Calculations on the gas-phase reaction Zn(OtBu)2 + HF → ZnF(OtBu) + tBuOH with transition-state theory on ωB97M-V//PBE0-D3(BJ) (remark: not checked against measurements; the saddle lies below the separated products; the reactants first form a complex; the barrier from the reactants' complex may be much higher; at the collision or kT/h limit) yield a log10 of the pseudo-first-order rate constant in s⁻¹ at 100 Pa of co-reactant and 300 °C of 6.9.
With transition-state theory on ωB97M(2)//PBE0-D3(BJ), we obtain for the gas-phase reaction Zn(OiPr)2 + H2S → Zn(OiPr)(SH) + iPrOH (remark: not checked against measurements; the reactants first form a complex; the barrier from the reactants' complex may be much higher) a log10 of the pseudo-first-order rate constant in s⁻¹ at 100 Pa of co-reactant and 200 °C of 3.1, a log10 of the pseudo-first-order rate constant in s⁻¹ at 100 Pa of co-reactant and 300 °C of 2.9 and a log10 of the pseudo-first-order rate constant in s⁻¹ at 100 Pa of co-reactant and 400 °C of 2.8.
Calculations on the gas-phase reaction Si(NEt2)4 + HF → SiF(NEt2)3 + HNEt2 with transition-state theory on r2SCAN-D4//PBE0-D3(BJ) (remark: not checked against measurements; the barrier from the reactants' complex may be much higher) yield a log10 of the pseudo-first-order rate constant in s⁻¹ at 100 Pa of co-reactant and 200 °C of -1.7, a log10 of the pseudo-first-order rate constant in s⁻¹ at 100 Pa of co-reactant and 300 °C of -1.0 and a log10 of the pseudo-first-order rate constant in s⁻¹ at 100 Pa of co-reactant and 400 °C of -0.6.
Calculations on the gas-phase reaction Zr(MeCp)2Me(OMe) + H2O → Zr(MeCp)Me(OH)(OMe) + MeCpH with transition-state theory on PBE0-D3(BJ) (remark: not checked against measurements; the barrier from the reactants' complex may be much higher) yield a log10 of the pseudo-first-order rate constant in s⁻¹ at 100 Pa of co-reactant and 200 °C of -6.5, a log10 of the pseudo-first-order rate constant in s⁻¹ at 100 Pa of co-reactant and 300 °C of -4.9 and a log10 of the pseudo-first-order rate constant in s⁻¹ at 100 Pa of co-reactant and 400 °C of -3.8.